Computed values

MoVC₂ (space group P3̄m1, no. 164)
functional: PBEsol
atomic volume: 9.7 Å3/atom